Calculated properties

[r2SCAN+rVV10] amorphous SiO2 with 1.4 free OH per nm², etch step (*O)3Si(OH) + HF(g) + HF(g) → (*O)2SiF(OH) + *OH + HF(g) (HF breaking the Si-O back bond, with a second HF as the proton's relay), at the Si that starts bonded to O at 1.62, O at 1.64, O at 1.64 and O at 1.66 Å, whose 1.66 Å bond breaks, 1.45 nm² cell (remark: one patch of a glass that a learned potential made; one site of one small amorphous model; other bonds change too; the surface is metastable, as it has a lower form): Si-F distance at the transition state (a bond that the reaction forms) = 1.91 Å, F-H distance at the transition state (a bond that the reaction forms) = 1.17 Å, O-H distance at the transition state (a bond that the reaction forms) = 1.19 Å, F-H distance at the transition state (a bond that the reaction breaks, shorter of two) = 1.12 Å, F-H distance at the transition state (a bond that the reaction breaks, longer of two) = 1.16 Å, scissile Si–O bond length in the transition structure = 1.89 Å
[DFT (r2SCAN)] monoclinic hafnium oxide (space group P2_1/c, #14), C-for-O substitution (CO), O site with 3 Hf ligands, mean bond length 2.08 Å, net spin moment 1 μB when the charge is +3 and 0 μB when it is +2 (remark: it has rearranged away from the named sites; one charge is never the lowest (negative U); the spin is unsure; this method missed its lab check): (+3/+2) CTL above the VBM = 2.24 eV, (+3/+2) CTL below the CBM = 2.35 eV
[DFT (r2SCAN)] C at the asymmetric 61.9° grain boundary (1 -5 5)/(-7 -1 1) (Σ17) in bcc Mo, lowest-energy configuration from the search, coverage 5.64 nm⁻² (remark: not checked against measurements; a lower structure may exist): ΔE_seg averaged per solute atom, reference most stable site in bulk Mo (negative = bound) = -2.07 eV
[hybrid DFT (HSE06)] monoclinic IGZO (InGaZnO4) (space group P2/m, #10), Ga vacancy defect (VGa), Ga and Zn ordered in rows, charge -2, spin 1/2, about Cs symmetry, nucleus: Ga with 5 O at 1.81 to 2.15 Å, 2.15 Å from the atom with the most spin (remark: this charge is never the stable one; a lower, rearranged state exists; the state is in doubt): ⁶⁹Ga quadrupole coupling constant = -20.8 MHz, asymmetry parameter η = 0.31, spin density integrated over the atom's Voronoi cell = -0.005 electrons, site-projected net spin of s character (PAW sphere) = -0.003 electrons, PAW-sphere p spin population of the atom = -0.005 electrons, d contribution to the site's PAW-sphere spin magnetisation = 0.001 electrons